Simulation summary

HISS predicts that As≡C3 in place of •Si≡C3 near the {0001} 4H-SiC–SiO2 interface (0.8 Å deep in 4H-SiC, interface 1, Si-face (0001) 4H-SiC/SiO2) (remark: one site in one model; one charge is only metastable; the same calculation in HSE06 missed its lab check) has a transition level above valence band of 4H-SiC (+2/+1) of -0.26 eV.